Simulation summary

Crystal & Space group & Case & Theory & Remark & ε(0) \\
\hline
Ba6 Bi2 Br3 Sb1 & C2/m & - & DFT-r2SCAN & doubtful & 14.4 \\
gamma-TaNO & - & -4.5% strain applied along the [001] axis & r²SCAN+D3(BJ) & - & 39.3 \\
S1 Se2 Sr3 & P-3m1 & - & DFT-PBEsol & - & 11.5 \\
F3 Li1 Na2 O3 W1 & R3 & - & DFT-r2SCAN & - & 7.1 \\